{"compound": "H adsorbed on the Al/Sc-terminated (111) surface of Al3Sc with 13.8 preadsorbed N atoms per nm²", "system": "surface cell area 1.16 nm²", "method": "optB88-vdW//rev-vdW-DF2", "remark": "the same calculation in rev-vdW-DF2 missed its lab check on clean surfaces; the surface itself rearranges; the layer rearranges into a lower form than its reference; the layer is metastable", "formation energy (against H2(g)) [eV]": -0.80, "change in adsorption energy from the clean surface (positive if weaker) [eV]": -0.37}
{"compound": "amorphous In-Ga-Zn-O (In:Ga:Zn = 1:3:2)", "system": "O atom (bonded to 2 Ga and 2 Zn; 3.49 Å from the defect) at an O vacancy (charge +2; the missing O was bonded to 2 In and 1 Zn; nearest metals In at 2.2 Å, In at 2.5 Å, Zn at 2.7 Å, Ga at 3.4 Å and Ga at 3.5 Å)", "method": "r2SCAN meta-GGA", "remark": "not checked against measurements; a learned potential made the glass; includes a lasting rearrangement of the glass; without the cell's charged background, about 0.2 eV higher per unit of positive charge; with the core hole its sign may differ", "initial-state O 1s binding-energy shift (relative to its element's mean in the defect-free film) [eV]": 0.44, "initial-state O 1s binding-energy shift (relative to the same atom without the defect) [eV]": 0.31}
{"compound": "germanium (Ge)", "system": "substitutional Se impurity, at the measured lattice, charge +2, atom: Ge with 3 Ge at 2.45 Å and 1 Se at 2.60 Å, 2.6 Å from the defect", "method": "r2SCAN meta-GGA", "Bader charge of Ge (ground state) [e]": 0.17}
{"compound": "amorphous HfO2 with 6.7 OH per nm²", "system": "reaction O-H* + ZrCp(NMe2)3 → O-Zr(C5H5)(NMe2)2* + HNMe2 (first ligand exchange), 1.19 nm² cell", "method": "HSE06-D3(BJ)//r2SCAN+rVV10", "remark": "r2SCAN+rVV10 missed its lab check on barriers; a barrierless path may exist; one patch of a glass that a learned potential made", "activation barrier (from the adsorbed state) [eV]": 0.15, "transition-state energy (relative to the separated reactants) [eV]": -1.50}
{"compound": "wurtzite Al0.67Sc0.33N with La on 8.33% of the cation sites", "system": "(0001) film at +3% biaxial strain, one quasi-random Al28Sc16La4N48 cell", "method": "HSE06 on r2SCAN+rVV10 geometries", "remark": "this method missed its lab check", "theoretical band gap (counting any defect levels) [eV]": 3.58}
{"compound": "CrB4", "space_group": "Pnnm", "system": "r2SCAN structure, axes c < a < b", "method": "HSE06 + Boltzmann transport with a constant relaxation time", "remark": "the same calculation in r2SCAN missed its lab check on Hall coefficients for a constant mean free path; so anisotropic that a polycrystal's value can lie far from the mean", "ordinary weak-field Hall coefficient at 295 K (negative if electron-like) (field along a) [×10⁻¹⁰ m³/C]": -14.7, "ordinary weak-field Hall coefficient at 295 K (negative if electron-like) (field along b) [×10⁻¹⁰ m³/C]": -104, "ordinary weak-field Hall coefficient at 295 K (negative if electron-like) (field along c) [×10⁻¹⁰ m³/C]": 20.0, "ordinary weak-field Hall coefficient at 295 K (negative if electron-like) (averaged over directions) [×10⁻¹⁰ m³/C]": -33.0}
{"compound": "clean Ru(0001)", "system": "reaction SiH2(NEt2)2 → SiH(NEt2)2* + H* (SiH2(NEt2)2 = bis(diethylamino)silane) at a full inhibitor layer of (dimethylamino)trimethylsilane (bound by SiMe3(NMe2) → SiC5H14N* + ½ H2; 1.9 per nm²), cell footprint 1.57 nm², gas pressure set to 10 Pa", "method": "transition-state theory on optB88-vdW//r2SCAN+rVV10", "remark": "not checked against measurements; from a constrained structure, not a true saddle; the inhibitors move aside, over an unknown barrier; the rate leaves out the wait in a deeper state, so may be far too fast; the top may be a constrained point on the way into the layer; with estimated vibrations", "log10 of the net rate per site in s⁻¹, ignoring competing reactions (150 °C)": -0.8, "log10 of the net rate per site in s⁻¹, ignoring competing reactions (250 °C)": -1.2, "log10 of the net rate per site in s⁻¹, ignoring competing reactions (350 °C)": -1.5}
{"compound": "clean Ir(111)", "system": "etch step CF4(g) → CF3 (on 1 Ir) + F (on 1 Ir) (CF4 breaking its C-F bond), 1.02 nm² surface cell", "method": "r2SCAN+rVV10", "Bader charge of the reacting C atom at the transition state [e]": 2.12, "Bader charge of the reacting F atom at the transition state [e]": -0.60}
{"compound": "free-standing ZrO2 slab (parent phase: tetragonal P42/nmc, orientation: (101), cation layers: 6)", "system": "indexing cell: 3.6 × 3.6 × 5.2 Å, surfaces: bare, defects per 45 Å² cell: 2 La_Zr and 1 V_O, dopant position: outermost cation layer", "method": "PBEsol on r2SCAN+rVV10 geometries", "remark": "not checked against measurements", "solution energy (taking up hexagonal La2O3 and giving off monoclinic ZrO2) [eV per La]": -0.981, "change on doping in the vacuum-level step (face near the dopants minus far face) [eV]": -0.44}
{"compound": "beta-gallium(III) oxide", "system": "N-vacancy pair (N_O–V_O), charge 0, spin 1/2, on the O site with 3 Ga at a mean 1.91 Å and the O site with 4 Ga at a mean 2.01 Å, about Cs symmetry, nucleus: O with 3 Ga at 1.84 to 1.95 Å, 1.85 Å from the atom with the most spin, mean of 2 alike", "method": "HSE06 hybrid DFT", "remark": "this charge is never the stable one", "principal ¹⁷O hyperfine value (smallest in size) [MHz]": -40.9, "principal ¹⁷O hyperfine value (middle in size) [MHz]": -41.6, "principal ¹⁷O hyperfine value (largest in size) [MHz]": -72.0, "core-polarization part of the isotropic ¹⁷O hyperfine coupling [MHz]": 7.50}
{"compound": "adsorbed Si(CH3)(OC(CH3)(CHC(CH3)(O))) on cobalt (0001)", "method": "rev-vdW-DF2", "net Bader charge on the adsorbate [e]": -0.49, "work function change on adsorption (one adsorbate per 0.85 nm²) [eV]": -0.95, "highest harmonic wavenumber of the adsorbate [cm-1]": 3088}
{"compound": "amorphous In-Ga-Zn oxide (In:Ga:Zn = 3:2:1)", "system": "In atom (neighbours O at 2.09, 2.11, 2.13, 2.17, 2.40 and 2.55 Å; nearest metal Zn at 2.80 Å; 4.37 Å from the defect) at an O vacancy (charge +1; the missing O was bonded to 1 In, 1 Ga and 1 Zn; nearest metals In at 2.2 Å, Ga at 2.5 Å, Zn at 2.6 Å, Zn at 2.7 Å and In at 3.4 Å)", "method": "r2SCAN meta-GGA", "remark": "not checked against measurements; a learned potential made the glass; it may ionize in a larger cell; this method's Ga and In couplings were 30 to 70% too small in two measured radicals; the isotropic part lacks core polarization; this form is never the stable one in HSE06", "isotropic ¹¹⁵In hyperfine coupling [MHz]": 298, "principal ¹¹⁵In hyperfine value (smallest in size) [MHz]": 297, "principal ¹¹⁵In hyperfine value (middle in size) [MHz]": 297, "principal ¹¹⁵In hyperfine value (largest in size) [MHz]": 298}
{"compound": "amorphous In-Ga mixed oxide with a molar In-to-Ga ratio of 3:1", "system": "O atom (bonded to 3 In and 1 Ga at 1.81 to 2.52 Å), no defects, quench #2", "method": "HSE06 on r2SCAN geometries", "remark": "such values missed their lab check; a learned potential made the glass", "quadrupole coupling C_Q of ¹⁷O [MHz]": -3.14}
{"compound": "gaseous CF3CH2CH3", "system": "name: 1,1,1-trifluoropropane", "method": "binary-encounter-Bethe (BEB) theory on Hartree-Fock orbitals with an ωB97M-V threshold", "peak total electron-impact ionization cross section [Å²]": 9.21}
{"compound": "HCO adsorbed on CO-precovered Rh(111) with 6.0 CO per nm²", "system": "surface cell area 1.01 nm²", "method": "rev-vdW-DF2", "shortest bond from adsorbate C to surface Rh [Å]": 2.13, "shortest bond from adsorbate O to surface Rh [Å]": 2.08, "C-H bond length within the adsorbate [Å]": 1.11, "C-O bond length within the adsorbate [Å]": 1.28}
{"compound": "an isolated pair of neutral V and La atoms", "system": "lowest electronic state found, relative to the separate atoms", "method": "scalar-relativistic CCSD(T)", "remark": "not checked against measurements", "interaction energy (1.5 Å apart) [eV]": 15.03, "interaction energy (1.6 Å apart) [eV]": 8.450, "interaction energy (2 Å apart) [eV]": -0.722, "interaction energy (2.2 Å apart) [eV]": -1.444}
{"compound": "4H-SiC(000-1) covered by adsorbed hydrogen", "system": "reaction Al(CH3)3(g) + H* → Al(CH3)2* + CH4(g) (exchange with a surface group; the two bonds swap partners) at a surface C atom, 0.98 nm² supercell", "method": "HSE06-D3(BJ)//r2SCAN+rVV10 with a ωB97M-V cluster correction", "remark": "not checked against measurements", "activation barrier (from the adsorbed state) [eV]": 1.56, "transition-state energy (relative to the separated reactants) [eV]": 1.01, "reverse barrier (from the adsorbed products) [eV]": 1.99, "overall barrier (largest rise from any state to a later one, desorption included) [eV]": 1.56}
{"compound": "AP-stacked WSe2/MoSe2 vdW heterobilayer (bottom → top, AbA BaB)", "system": "stacking sequence read from the bottom, uppercase = anion, commensurately strained, vertical applied field E = D/ε_0, up is positive, frozen geometry", "method": "DFT-LDA", "remark": "not checked against measurements", "out-of-plane electronic polarizability per area over ε0 (slope of the potential step against the field) [Å]": 11.24}
{"compound": "reaction in water in which HF, acting with HCl, cleaves the Ge–Si bond of a Ge(SiH3)(OH)2-SiH3 cluster used to model SiGe", "system": "explicit solvation by 3 extra waters, 1 molar etchant in preassociated form, associative channel", "method": "PBE0-D3(BJ)/SMD//B3LYP-D4", "remark": "this method missed its lab check; ωB97M-V's barriers for Ge and SiGe are far above those from measured etch rates", "Gibbs energy barrier at 25 °C (largest rise from the reactants or any minimum reached first) [kJ/mol]": 150.2, "log10 of the Eyring rate per bond in s⁻¹ (25 °C, 1 mol/L of preassociated etchant)": -13.5}
{"compound": "clean Cu(111)", "system": "C atom (bonded to 3 H and C) of intact adsorbed BuNH2, surface coverage 1.14 nm⁻²", "method": "PBEsol ΔSCF on r2SCAN+rVV10 geometries", "remark": "not checked against measurements; the hole is probably overscreened in this small cell", "core-level C 1s binding-energy shift (relative to C bonded to 3 H and C in gaseous BuNH2, after adding the adsorbate-free surface's work function) [eV]": -0.82}
{"compound": "clean Si0.5Ge0.5(001)-(2×1) strained to Si (−2.0%)", "system": "reaction SiH4(g) → SiH3* + H* (dissociative adsorption; SiH3 goes to the Si atom and H to the Ge atom) at the two atoms of one dimer (bare Si and bare Ge), 2.36 nm² surface cell", "method": "transition-state theory on r2SCAN+rVV10", "remark": "this method missed its lab check on barriers; one random arrangement of the alloy", "log10 of the rate constant of crossing the barrier in s⁻¹ (from the adsorbed state, 800 °C)": 9.9}
{"compound": "SiH(NMe2)3 adsorbed on bare RuAl(110)", "system": "non-dissociative adsorption, θ = 1.00 nm⁻²", "method": "r2SCAN+rVV10", "remark": "at best metastable, as a reacted form is lower in r2SCAN+rVV10", "shortest bond from adsorbate N to surface Ru [Å]": 2.32, "largest change in Si-N bond length on adsorption [Å]": 0.075, "largest change in C-N bond length on adsorption [Å]": 0.046, "largest change in Si-H bond length on adsorption [Å]": -0.019}
{"compound": "the gas-phase reaction [ZnH(OtBu)]2 → 2 ZnH(OtBu)", "method": "ωB97M(2)//PBE0-D3(BJ)", "remark": "not checked against measurements", "dissociation enthalpy at 298 K [kJ/mol]": 171.5}
{"compound": "clean Au(111)", "system": "ordered monolayer of the thiol C11H24S (R-SH → RS* + ½ H2, R = undecyl), 5.49 molecules per square nanometre, with 2 in the computational cell", "method": "r2SCAN+rVV10 on rev-vdW-DF2 geometries", "remark": "this kind of calculation missed its lab check; without the metal adatoms that real thiolates bind; such changes were mostly too negative; without the herringbone reconstruction", "change in work function on coating [eV]": -1.40}
{"compound": "P63mc GaN containing 2.7×10²¹ cm⁻³ of Ge_Ga substitutional defects (6.25% of Ga sites)", "system": "periodic charge-neutral doping, pristine r2SCAN lattice constants, SOC not included", "method": "r2SCAN meta-GGA", "remark": "not checked against measurements", "number of free electrons per dopant": 1}
{"compound": "the reaction BHOH* → BOH* + H* on W(110)", "method": "rev-vdW-DF2", "remark": "not checked against measurements", "reaction energy (each species adsorbed separately) [eV]": -0.18}
{"compound": "amorphous In-Zn mixed oxide with a molar In-to-Zn ratio of 1:3", "system": "O atom (bonded to 2 In and 1 Zn; to 2 In and 2 Zn without the defect; 1.67 Å from the defect) at interstitial H (charge +1; as a hydroxyl; nearest metals Zn at 2.4 Å, Zn at 2.5 Å, Zn at 2.6 Å, In at 2.7 Å and Zn at 2.8 Å)", "method": "r2SCAN meta-GGA", "remark": "not checked against measurements; a learned potential made the glass; includes a lasting rearrangement of the glass; without the cell's charged background, about 0.2 eV higher per unit of positive charge; with the core hole its sign may differ", "initial-state O 1s binding-energy shift (relative to its element's mean in the defect-free film) [eV]": -0.23, "initial-state O 1s binding-energy shift (relative to the same atom without the defect) [eV]": -0.21}
{"compound": "zinc blende boron nitride", "system": "Mg dopant on a B site, Δμi = 0 for all elements, relative to the elemental phases", "method": "r2SCAN with HSE06 band edges", "remark": "not converged with the cell's size; not checked against measurements", "formation energy with Fermi level in mid gap [eV]": 5.23, "most stable charge with Fermi level in mid gap [e]": -1}
{"compound": "intermediate in the aqueous cleavage of the Si-O bond of Si(OSiH3)2(CH3)-OSiH3 (a cluster model of a low-k organosilicate) by OH⁻", "system": "3 further explicit waters, etchant at 1 mol/L, associative path; at this point: adduct", "method": "ωB97M-V/SMD//B3LYP-D4", "Si-O Wiberg bond order (bond to the leaving group)": 0.48, "intrinsic atomic orbital charge on the central Si [e]": 1.76, "intrinsic atomic orbital charge on the leaving O [e]": -1.01}
{"compound": "TiAlN2", "space_group": "I41/amd", "system": "Sn migration by the interstitial mechanism, an ordered alloy", "method": "r2SCAN meta-GGA", "remark": "not checked against measurements; a lower, disordered structure isn't counted", "migration barrier (in all three dimensions) [eV]": 1.83, "solution energy at the highest saddle (against bulk Sn) [eV]": 16.44, "energy of the true interstitial above the lowest form, where it takes a host atom's site [eV]": 1.11, "migration barrier as a true interstitial, never resting on a host atom's site [eV]": 1.06}
{"compound": "an extra Sb atom in amorphous W2N", "system": "relaxed from the largest voids, mean over sites", "method": "RPBE on r2SCAN geometries", "remark": "the same calculation in r2SCAN missed its lab check; a learned potential made the glass; other atoms move most in some hops; the glass settled further at some sites; single hops understate the barrier to diffusion", "barrier of the easiest single hop [eV]": 2.39, "solution energy at the easiest hop's saddle (against bulk Sb) [eV]": 3.20}
{"compound": "rutile titania", "system": "H-H pair (H_i–H_i), charge +2, C1 symmetry, local vibrational mode: the 2nd highest of 4, mainly a stretch of O-H", "method": "r2SCAN meta-GGA", "remark": "the perfect host has unstable modes in r2SCAN", "isotope shift of the harmonic wavenumber (D in place of H at both of the defect's H) [cm-1]": -951.0, "harmonic H/D wavenumber ratio (D in place of H at both of the defect's H)": 1.374, "isotope shift of the harmonic wavenumber (¹⁸O in place of ¹⁶O at an O 0.98 Å from the defect's H) [cm-1]": -11.1}